Calculated properties

crystal & case & method & remark & result \\
\hline
pristine Cu(110) & reaction [C6H5N]H* + Hf(NMe2)4 → [C6H5N]Hf(NMe2)3* + HNMe2 (Hf(NMe2)4 = tetrakis(dimethylamido)hafnium) at a full inhibitor layer of aniline (bound by aniline → C6H6N* + ½ H2; 3.7 per nm²), supercell area of 1.08 nm² & r2SCAN+rVV10 & an unconfirmed saddle & TS H···N distance, shorter reacting contact 1.29 Å; reacting H-N distance at the transition state (longer of two) 1.31 Å; TS Hf···N distance, shorter reacting contact 2.18 Å; reacting Hf-N distance at the transition state (longer of two) 2.32 Å \\
amorphous SiO2 with 4.1 OH per nm² & reaction O-H* + Ta(NtBu)(NMe2)3 → O-Ta(NHtBu)(NMe2)3* (Ta(NtBu)(NMe2)3 = (tert-butylimido)tris(dimethylamido)tantalum) at a full inhibitor layer of (dimethylamino)trimethylsilane (bound by SiMe3(NMe2) + H* → SiC3H9* + C2H7N; 2.8 per nm²), 1.45 nm² cell & r2SCAN+rVV10 & one patch of a glass that a learned potential made; the slab has a lower form & d(H–N) of the reacting pair at the TS 1.03 Å; d(Ta–O) of the reacting pair at the TS 3.00 Å; d(O–H) of the reacting pair at the TS 2.17 Å \\
pristine W(110) & reaction [C6H5N]H* + SiH(NMe2)3 → [C6H5N]SiH(NMe2)2* + HNMe2 (SiH(NMe2)3 = tris(dimethylamino)silane) at a full inhibitor layer of aniline (bound by aniline → C6H6N* + ½ H2; 2.7 per nm²), supercell area of 1.48 nm² & r2SCAN+rVV10 & - & TS H···N distance, shorter reacting contact 1.03 Å; reacting H-N distance at the transition state (longer of two) 1.94 Å; TS Si···N distance, shorter reacting contact 1.97 Å; reacting Si-N distance at the transition state (longer of two) 2.42 Å \\
amorphous HfO$_2$ surface bearing 6.7 OH groups per nm² & reaction O-H* + ZrCp(NMe2)3 → O-Zr(C5H5)(NMe2)2* + HNMe2 (ZrCp(NMe2)3 = (cyclopentadienyl)tris(dimethylamido)zirconium) at a full inhibitor layer of (dimethylamino)trimethylsilane (bound by SiMe3(NMe2) + H* → SiC3H9* + C2H7N; 2.5 per nm²), less one molecule per cell,, supercell area of 1.19 nm² & r2SCAN+rVV10 & an unconfirmed saddle; one patch of a glass that a learned potential made & d(H–N) of the reacting pair at the TS 1.89 Å; d(Zr–O) of the reacting pair at the TS 2.91 Å; d(O–H) of the reacting pair at the TS 1.00 Å; d(Zr–N) of the reacting pair at the TS 2.19 Å \\
amorphous Si$_3$N$_4$ film surface with NH$_2$ and NH site densities of 4.3 and 4.3 nm⁻², respectively & reaction N-H* + Hf(NMe2)4 → N-Hf(NMe2)3* + HNMe2 (Hf(NMe2)4 = tetrakis(dimethylamido)hafnium) at a full inhibitor layer of benzoic acid (bound by PhCOOH + NH2* → C7H5O2* + NH3; 4.3 per nm²), less one molecule per cell,, supercell area of 1.16 nm² & r2SCAN+rVV10 & one patch of a glass that a learned potential made; the slab has a lower form & TS H···N distance, shorter reacting contact 1.28 Å; reacting H-N distance at the transition state (longer of two) 1.35 Å; TS Hf···N distance, shorter reacting contact 2.18 Å; reacting Hf-N distance at the transition state (longer of two) 2.63 Å \\
bare NiSi(010), in the setting Pnma, whose b is the shortest axis & reaction [C6H5N]H* + Hf(NMe2)4 → [C6H5N]Hf(NMe2)3* + HNMe2 (Hf(NMe2)4 = tetrakis(dimethylamido)hafnium) at a full inhibitor layer of aniline (bound by aniline → C6H6N* + H*; 2.7 per nm²), less one molecule per cell,, 1.13 nm² cell & r2SCAN+rVV10 & the slab has a lower form & TS H···N distance, shorter reacting contact 1.28 Å; reacting H-N distance at the transition state (longer of two) 1.36 Å; TS Hf···N distance, shorter reacting contact 2.20 Å; reacting Hf-N distance at the transition state (longer of two) 3.88 Å \\
pristine Rh(111) & reaction [C6H5N]H* + Hf(NMe2)4 → [C6H5N]Hf(NMe2)3* + HNMe2 (Hf(NMe2)4 = tetrakis(dimethylamido)hafnium) at a full inhibitor layer of aniline (bound by aniline → C6H6N* + ½ H2; 3.0 per nm²), supercell area of 0.99 nm² & r2SCAN+rVV10 & r2SCAN+rVV10's magnetism here may be an artefact & TS H···N distance, shorter reacting contact 1.29 Å; reacting H-N distance at the transition state (longer of two) 1.32 Å; TS Hf···N distance, shorter reacting contact 2.27 Å; reacting Hf-N distance at the transition state (longer of two) 2.28 Å \\